Calculated properties

## K<sub>4</sub>Sn<sub>2</sub>Sb<sub>2</sub>BrCl [R3m, No. 160], temperature: 600, bands: hse06, carriers: electrons, doping: 19
AMSET without the carriers' screening of phonons (r²SCAN's bands fitted to HSE06's, with spin-orbit coupling) results
rate at which polar phonons scatter electrons in the pure crystal at 600 K: 95.2 per ps
Seebeck coefficient with 10¹⁹ electrons per cm³ at 600 K by AMSET: -310 μV/K

## AgTe<sub>4</sub> [C2, No. 5], temperature: 600, bands: hse06, carriers: electrons, doping: 19
AMSET without the carriers' screening of phonons (r²SCAN's bands fitted to HSE06's, with spin-orbit coupling) results
rate at which polar phonons scatter electrons in the pure crystal at 600 K: 45.6 per ps
Seebeck coefficient with 10¹⁹ electrons per cm³ at 600 K by AMSET: -371 μV/K

## CdZn<sub>3</sub>Sb<sub>8</sub> [P2<sub>1</sub>, No. 4], temperature: 600, bands: hse06, carriers: electrons, doping: 19
AMSET without the carriers' screening of phonons (r²SCAN's bands fitted to HSE06's, with spin-orbit coupling) results
rate at which polar phonons scatter electrons in the pure crystal at 600 K: 19.3 per ps
Seebeck coefficient with 10¹⁹ electrons per cm³ at 600 K by AMSET: -471 μV/K

## AgCuBeSnTe<sub>4</sub> [I-4, No. 82], temperature: 600, bands: hse06, carriers: electrons, doping: 19
AMSET without the carriers' screening of phonons (r²SCAN's bands fitted to HSE06's, with spin-orbit coupling) results
rate at which polar phonons scatter electrons in the pure crystal at 600 K: 22.2 per ps
Seebeck coefficient with 10¹⁹ electrons per cm³ at 600 K by AMSET: -276 μV/K

## KNaGa<sub>2</sub>BiSb<sub>7</sub> [Pmn2<sub>1</sub>, No. 31], temperature: 600, bands: hse06, carriers: electrons, doping: 19
AMSET without the carriers' screening of phonons (r²SCAN's bands fitted to HSE06's, with spin-orbit coupling) results
rate at which polar phonons scatter electrons in the pure crystal at 600 K: 59.9 per ps
Seebeck coefficient with 10¹⁹ electrons per cm³ at 600 K by AMSET: -261 μV/K

## NaInBiSb<sub>3</sub> [Pnma, No. 62], temperature: 600, bands: hse06, carriers: electrons, doping: 19
AMSET without the carriers' screening of phonons (r²SCAN's bands fitted to HSE06's, with spin-orbit coupling) results
rate at which polar phonons scatter electrons in the pure crystal at 600 K: 55.5 per ps
Seebeck coefficient with 10¹⁹ electrons per cm³ at 600 K by AMSET: -304 μV/K

## Hg<sub>2</sub>W<sub>3</sub>MoSe<sub>8</sub> [P-3m1, No. 164], temperature: 600, carriers: electrons, doping: 19
DFT (r2SCAN) results
rate at which polar phonons scatter electrons in the pure crystal at 600 K: 3.9 per ps
electrons' deformation potential: 1.6 eV
electronic permittivity, as AMSET was given it: 13.6

## Sn<sub>3</sub>TeSe<sub>2</sub> [P2<sub>1</sub>/c, No. 14], temperature: 600, bands: hse06, carriers: electrons, doping: 19
AMSET without the carriers' screening of phonons (r²SCAN's bands fitted to HSE06's, with spin-orbit coupling) results
rate at which polar phonons scatter electrons in the pure crystal at 600 K: 68.2 per ps
Seebeck coefficient with 10¹⁹ electrons per cm³ at 600 K by AMSET: -357 μV/K

## alpha-GeTe [R3m], temperature: 600, bands: hse06, carriers: electrons, doping: 19
AMSET without the carriers' screening of phonons (r²SCAN's bands fitted to HSE06's, with spin-orbit coupling) results
rate at which polar phonons scatter electrons in the pure crystal at 600 K: 29.2 per ps
Seebeck coefficient with 10¹⁹ electrons per cm³ at 600 K by AMSET: -310 μV/K

## HgZn<sub>3</sub>Sb<sub>8</sub> [P2<sub>1</sub>, No. 4], temperature: 600, bands: hse06, carriers: electrons, doping: 19
AMSET without the carriers' screening of phonons (r²SCAN's bands fitted to HSE06's, with spin-orbit coupling) results
rate at which polar phonons scatter electrons in the pure crystal at 600 K: 17.6 per ps
Seebeck coefficient with 10¹⁹ electrons per cm³ at 600 K by AMSET: -350 μV/K